DFT results

Compound; System; Method; Remark; Result
SiCl2* → SiCl* + Cl* on Rh(100); -; optB88-vdW//rev-vdW-DF2; "the same calculation in rev-vdW-DF2 missed its lab check; the saddle is mainly another motion than the bond's breaking"; "activation barrier relative to the adsorbed reactant 0.23 eV; transition-state energy relative to the gas-phase reactant -3.29 eV"
formation of CH3CH(CH3)O* and H* from CH3CH(CH3)OH* on the Ir(111) slab with EtCp preadsorbed at a surface density of 1.9 nm⁻²; 1.61 nm² cell; rev-vdW-DF2; this method missed its lab check on clean surfaces' barriers; activation barrier relative to the adsorbed reactant 0.53 eV
*(CH3)3CNH2 → *CH3C(CH2)(CH3)NH2 + *H on Mo(110) predosed with iodine to 5.3 atoms nm⁻²; 1.12 nm² cell; rev-vdW-DF2; this method missed its lab check on clean surfaces' barriers; "activation barrier relative to the adsorbed reactant 0.93 eV; ΔE_TS relative to the clean surface (gas-phase reference for both) 0.91 eV"
HCOOH* dissociation to HCOO* and H* on Ru(0001) with 1.9 preadsorbed methylcyclopentadienyl groups per nm²; 1.59 nm² cell; r2SCAN+rVV10//rev-vdW-DF2; the same calculation in rev-vdW-DF2 missed its lab check on clean surfaces' barriers; "activation barrier relative to the adsorbed reactant 0.27 eV; transition-state energy relative to the separately adsorbed products 1.84 eV"